tetragonal AuGaO<sub>4</sub>Sr<sub>2</sub> in P4/mmm, no. 123 (using the Ca<sub>2</sub>AuGaO<sub>4</sub> cell parameters) was studied in PBE, where its density of states N(E) averaged over approximately E<sub>F</sub> ± 0.2 eV equals 0.145 states/eV per atom.

rhombohedral ordered MgSn<sub>0.5</sub>Si<sub>0.5</sub>O<sub>3</sub> in R3, no. 146 (using the Mg<sub>2</sub>SnGeO<sub>6</sub> cell parameters) was studied in r2SCAN0, where its calculated band gap E<sub>g</sub> equals 6.20 eV.

rhombohedral ordered Ga<sub>0.2</sub>Sc<sub>0.4</sub>In<sub>0.4</sub>N in R3m, no. 160 was studied in PET-OMAD-S+D3(BJ) (machine-learned potential), where its isotropic shear modulus μ (Hill approximation) equals 102.0 GPa, its polycrystalline Young's modulus (Hill) equals 262.1 GPa, its stiffness matrix element C11 equals 360.1 GPa, its stiffness matrix element C12 equals 146.3 GPa, its stiffness matrix element C13 equals 112.4 GPa and its stiffness matrix element C33 equals 367.7 GPa.

Within r2SCAN, cubic BaNbO<sub>3</sub> is found to have a ν (Hill average) of 0.276, a longitudinal sound speed in the polycrystalline material of 6.856 km s⁻¹, a polycrystalline shear wave velocity of 3.811 km s⁻¹ and a Debye temperature from elastic constants of 527.1 K.

Within LDA, tetragonal F<sub>4</sub>SnSr in P4/nmm, no. 129 (remark: doubtful: it includes the strain energy of another functional's geometry) is found to have an E<sub>form</sub> of -3.27 eV/atom.

InAlP2 in R3m was studied in PET-OMat-S (machine-learned potential), where its cell volume per atom equals 23.5 Å3/atom.

monoclinic ordered Sc<sub>0.5</sub>In<sub>0.25</sub>Ga<sub>0.25</sub>N in C2, no. 5 was studied in LDA (VWN) (remark: doubtful: it includes the strain energy of another functional's geometry), where its energy relative to the ordered Pmm2 structure equals 4.620 meV/atom.

inverse spinel magnesium gallate in Imma, no. 74 (uniaxially strained by -1.6% along [010]) was studied in PBE, where its cell volume per atom equals 10.4 Å3/atom.